Simulation summary

Compound, Symmetry, Functional, Density [g cm⁻³], E_hull (compound itself excluded from the hull) [meV per atom], Cohesive energy Ec [eV/atom], Electronic DOS g(EF) [per eV per atom]
GaCo3Ta2, P63/mmc, DFT-r2SCAN, 12.40, 103, 5.70, 0.71